DFT results

compound, space group, case, method, electron affinity [eV], experimental value
PtK₂H₄(100), I4/mmm, 14.2 Å slab, PBEsol, 2.5, -
ordered Si₀.₅Ge₀.₂₅Sn₀.₂₅(112̄0), R3m, 6.1 Å thick hydrogen-passivated film, PBEsol, 3.3, -
thenardite (Na2SO4), Fddd, "(010) surface, 11.9 Å film", HSE06@PBE, 1.5, -
CrBr₃ (chromium(III) bromide), R3̄, "freestanding sheet, 2L", rev-vdW-DF2, 4.9, -
ordered Ga₀.₇₅Al₀.₂₅N(112̄0), P3m1, 4.7 Å slab, AM05, 3.9, -
Al₃BP₄(010), Cm, 3.7 Å slab, PBE+D3(BJ), 3.8, -
MoO3-II, P21/m, "sheet, 1 layer", vdW-DF-C09, 6.4, MoO3 (Pnma): electron affinity 6.4 eV
ordered W₀.₅Mo₀.₅Se₂, Pmmn, "freestanding sheet, 2L", BLYP, 3.6, -